Calculated properties

## HgZn3S4 [Pmn21]
r²SCAN results
electronic part of the relative permittivity (εel): 6.01
ε_ionic: 4.38
refraction index: 2.45
optical birefringence: 0.041
sub-bandgap reflectance: 0.177
optical polarizability: 25.1 Å³ per formula unit

## tetragonal NiRhTaO₆ [P4₂nm]
r2SCAN+U results
enthalpy of formation: -1.8 eV/atom